Formula & Space group & Case & Functional & Remark & Result \\
\hline
first transition state in the aqueous cleavage of the Si-O bond of Si(OH)-O at a corner of the prism Si6O9, on the edge between its two triangles, whose other corners bear H (a cluster model of SiO2) by HF & - & 3 further explicit waters, etchant at 1 mol/L, associative path; at this point: Si-F forms & ωB97M-V/SMD//B3LYP-D4 & - & Wiberg bond index (WBI) for the Si-O bond to the departing group 0.68; q$_{IAO}$(central Si) 1.92 e; IAO charge on the leaving O -1.00 e; WBI of the forming Si–F bond 0.19 \\
pristine Ru(0001) slab & - & band of the symmetric Ru-C stretch of CH3 bonded to three Ru (mixed with the skeletal bend at Ru bonded to C and 9 Ru; one mode per cell) at the reacting site before the step Me* + H* → CH4 (earlier: CH4 dissociates at a bond to H), 1.0 nm² surface cell & rev-vdW-DF2 & such values missed their lab check in r2SCAN+rVV10 & harmonic wavenumber 379 cm^-1 \\
3C-SiC & F-43m & Sb on Si's site & HSE06 & a further charge may be stable; this method missed its lab check & highest stable charge state 1 e; minimum stable charge q$_{min}$ 0.00 e \\
zb-AlN:Zn,Mo with Zn on 12.5% and Mo on 4.17% of cation sites & - & stress-free, Al$_{40}$Zn$_6$Mo$_2$N$_{48}$ SQS supercell, one configuration & HSE06 on r2SCAN+rVV10 geometries & this method missed its lab check & theoretical band-gap energy (counting any defect levels) 1.31 eV \\
a-SiCN:H (39 at.% H, Si$_{36}$N$_{22}$C$_{28}$H$_{54}$) & - & reaction Si-CH3 + H2S → Si-SH + CH4 of one molecule with one Si-CH3 bond, a single 1.87 Å bond, picked for its low TS energy, between the attacked Si (bound to 1 N, 3 C) and the leaving C (bound to 3 H, 1 Si, angles to the bond 111°, 111°, 112°) & r2SCAN+rVV10 & barely checked against measurements; the glass is a bond-switching model; probably about 0.2 eV too low, to judge by coupled cluster on molecules; the highest of 2 saddles; a higher saddle may lie on the way & relative TS energy ΔE$_{TS}$ (w.r.t. the gas-phase reactant and guest-free glass) 1.30 eV; barrier to reaction from the molecule's energetically most favourable state beside the bond 1.60 eV \\
reaction MoO$_2$Cl$_2$* + B* → MoO$_2$Cl* + BCl* on the Mo(110) surface & - & - & r2SCAN+rVV10//rev-vdW-DF2 & this method puts whole depositions too far uphill & reaction energy with each species adsorbed separately 0.45 eV \\
pristine rhodium (111) substrate & - & C atom (in CO; bonded to O, and to 3 Rh of the surface; one of 2 alike) of reacted dicobalt hexacarbonyl tert-butylacetylene (split into C10H10Co2O4 (on Rh) and 2 × CO (on Rh)), adsorbed at an areal density of 1.01/nm² & r2SCAN+rVV10 & other products may be lower & d_C-O 1.18 Å; shortest adsorbate–surface C–Rh distance 2.03 Å; longest C–Rh(surf) bond length 2.12 Å; vertical distance above the highest heavy atom of the adsorbate-free surface 1.5 Å \\
the reaction Al(CH3)2* + TiI4* → Al(CH3)2I* + TiI3* on Al-terminated γ-TiAl(110) & - & - & rev-vdW-DF2 & this method missed its lab check; an adsorbed state has a lower form, perhaps behind a barrier; a lower minimum lies just before the saddle; no saddle, and the path may rise further; a reactant or product has no intact minimum; the top lies below the separated reactants or products & activation energy along the proposed path, from separately adsorbed reactants -1.70 eV \\
clean Si(001)-(2×1) with one Sn atom in the nearest equivalent top-layer site not bonded to the reaction site & - & reaction Si2H6(g) → Si2H5* + H* (dissociative adsorption) at the two atoms of one dimer (bare Si and bare Si), 2.36 nm² supercell & r2SCAN+rVV10 & this method missed its lab check on barriers & activation barrier from the adsorbed state 0.22 eV; transition-state energy relative to the separated reactants -0.41 eV; reverse activation barrier E$_a$(rev) 2.07 eV; overall kinetic barrier (largest cumulative energy climb between any state and a later one) 0.22 eV \\
aqueous [Fe(C5H7O2)(OH)(H2O)3]⁺ & - & octahedral, sextet, ligand bound by 2 carbonyl O; ligand, in any protonation state: acetylacetonate & B3LYP-D4/C-PCM with no outer waters & - & maximum harmonic frequency ω$_{max}$ 3816 cm^-1 \\
the reaction Si2H6* → 2 SiH3* on Cu(111) & - & - & r2SCAN+rVV10//rev-vdW-DF2 & the same calculation in rev-vdW-DF2 missed its lab check; an adsorbate has partly split; it probably has a faster way to split & forward activation barrier from the adsorbed reactant 0.10 eV \\
gaseous BCl2(OEt) & - & name: dichloro(ethoxy)borane & ωB97M-V//ωB97X-D3(BJ) & not checked against measurements & vertical IE 11.34 eV; adiabatic ionisation potential (AIP) 10.61 eV \\
wet-etch step in which acid hydrolysis with H$_3$O⁺(aq) breaks the B-O bond of B(OH)$_2$-OSi(OH)$_3$ (model cluster for borosilicate glass) & - & no further explicit waters, etchant at 1 mol/L, associative path & ωB97M-V/SMD//B3LYP-D4 & this method missed its lab check; in ωB97M-V/SMD it lies below a neighboring minimum, so is no barrier from that side; with so few waters the separated reactants lie too high, so the etchant seems too reactive & ΔG of TS2 vs. separated reactants (B–O cleavage, 25 °C) 51.7 kJ mol⁻¹ \\
bare Ir(111) & - & surface Ir atom (bonded to 9 Ir, and to Cl of the adsorbate; level with the adsorbate-free surface's top heavy atom; one of 2 alike) beside intact adsorbed BCl3, coverage 0.98 per nm² & PBEsol ΔSCF on r2SCAN+rVV10 geometries & its lab check passed, but had no case like this; at best metastable, as a reacted form is lower & iridium 4f7/2 electron binding energy below the Fermi level after calibration against a single experimental peak 60.60 eV; Ir 4f7/2 BE shift from the substrate signal -0.20 eV \\
Ga-Zn-O in the amorphous phase (Ga:Zn at. ratio 5:1) & - & Zn atom (bonded to 4 O; 3.50 Å from the defect) at interstitial H (charge +1; as a hydroxyl; nearest metals Ga at 2.5 Å, Zn at 2.6 Å, Ga at 2.8 Å, Ga at 3.4 Å and Zn at 3.5 Å) & HSE06 on r2SCAN geometries & such values missed their lab check; a learned potential made the glass; includes a lasting rearrangement of the glass & C_Q(⁶⁷Zn) 22.8 MHz \\
Si(111), with one H on each top Si atom & - & etch step (*Si)SiCl3 + HF(g) → *SiH + SiCl3F(g) (HF breaking the last Si-Si back bond), 1.15 nm² cell & r2SCAN+rVV10 & - & Si-F separation at the saddle point (bond formed in the reaction) 1.86 Å; Si-H separation at the saddle point (bond formed in the reaction) 1.76 Å; F-H separation at the saddle point (bond broken in the reaction) 1.23 Å; r‡(Si-Si), bond cleaved in the reaction 2.65 Å; lower bound on ν‡, the imaginary frequency at the saddle point 965 cm^-1 \\
amorphous 1:2:1 indium-gallium-zinc oxide & - & O atom (neighbours Ga at 1.89 Å (which has 4 O), Ga at 1.89 Å (4 O), Ga at 1.98 Å (5 O)), defect-free quenched configuration #3, spectral broadening 1 eV, measured ZnO peak used as the energy calibration standard & r2SCAN with half a core hole & such values missed their lab check; a learned potential made the glass & O K-edge XANES onset energy at σ = 0.25 Mb 532.97 eV; spectral centroid E$_c$ of the oxygen K-edge absorption in the range 528 to 548 eV 539.57 eV; photon energy of the 1st of 3 absorption maxima at the oxygen K edge 535.3 eV; O K-edge XAS peak position (peak 2 of 3) 540.6 eV; hν at O K-edge XAS peak 3 of 3 544.6 eV \\
(Sc_Ga, O_N) defect pair at the 180° domain wall parallel to (10$\bar{1}$0) in hexagonal wurtzite GaN & - & zigzag IDB* wall, defect with q = +1 at (0.333, 0.667, 0) + (0.333, 0.667, -0.5) (non-polar parent cell, fractional), A$_{wall}$ = 99 Å² per defect, flat-wall switching path & r2SCAN+rVV10 & not checked against measurements; uncorrected for its images' field, which can attract the wall & barrier to the wall stepping through the defect in the more favourable direction 3.294 eV; energy barrier for the domain wall to step through the defect in the harder direction 3.370 eV; E$_a$ for domain-wall motion past the defect (overall, easy direction) 3.491 eV; overall energy barrier for the domain wall to pass the defect, harder direction 3.746 eV \\
(100)-oriented Si$_{0.5}$Ge$_{0.5}$ with a bare surface (tilted dimers, p(2×2) superstructure) & - & C atom (bonded to 3 F and C; one of 2 alike) of intact adsorbed hexafluoroacetylacetone (enol), adsorbed at an areal density of 0.82/nm² & r2SCAN on r2SCAN+rVV10 geometries & one random arrangement of the alloy & ground-state q$_{Bader}$(C) 1.82 e \\
reaction CO* → C* + O* on Al/Ni-terminated NiAl(110) precovered with 8.5 CO per nm² & - & supercell area of 0.94 nm² & harmonic transition-state theory on optB88-vdW//rev-vdW-DF2 & the same calculation in rev-vdW-DF2 missed its lab check on clean surfaces' barriers; the barrier may be too high, as the path starts above the reactants' lowest state; the saddle has no imaginary mode on a rigid slab; the surface itself rearranges; the saddle is mainly another motion than the bond's breaking & lg(k$_{fwd}$/s⁻¹) at 200 °C -6.2; lg(k$_{fwd}$/s⁻¹) at 300 °C -3.1; lg(k$_{fwd}$/s⁻¹) at 400 °C -0.9; decadic logarithm of the reactive sticking coefficient at 300 °C in the absence of blocking by the layer -16.1 \\
gaseous Ni(HCOO)Cp & - & - & ωB97X-D3(BJ) & - & dipole moment μ 1.45 D \\
Lu-doped wurtzite GaN with Lu on 25% of cation sites & - & stress-free, Ga$_{36}$Lu$_{12}$N$_{48}$ SQS supercell, one configuration & PBEsol & not checked against measurements & static dielectric constant perpendicular to c at fixed strain 10.86; ε$_∥$(0) for E ∥ c at fixed strain 13.00 \\
OH⁻ attack on Si(SiH$_3$)$_3$–F (molecular model of silicon after a halogen etch) in water with rupture of the Si–F bond & - & 1 further explicit water, etchant at 1 mol/L, associative path & ωB97M-V/SMD//B3LYP-D4 & this method missed its lab check; rough, as its top isn't a saddle; with so few waters the separated reactants lie too high, so the etchant seems too reactive & electronic part (gas phase) of the Gibbs activation barrier at 25 °C -82.5 kJ mol⁻¹; implicit solvation contribution to the free energy barrier at 25 °C 61.5 kJ mol⁻¹; zero-point component ΔE$_{ZPE}$ of the Gibbs activation energy at 25 °C 6.5 kJ mol⁻¹; thermal enthalpy component of the free energy barrier at 25 °C 0.4 kJ mol⁻¹; entropic contribution (−TΔS‡) to the Gibbs free energy of activation at 25 °C 42.5 kJ mol⁻¹ \\
adsorbed HfBr$_4$ on the hydroxylated ($\bar{1}$11) surface of monoclinic ZrO$_2$, with 4.5 bridging OH groups per nm² & - & molecular adsorption, coverage 0.75 nm⁻² & r2SCAN+rVV10 & a bond of the surface opens & shortest bond from adsorbate Br to surface Zr 2.99 Å; shortest bond from adsorbate Hf to surface O 2.08 Å; shortest O-H···Br hydrogen bond length, from surface H to acceptor Br 2.21 Å; largest Br-Hf bond length change, adsorbed minus free molecule 0.248 Å \\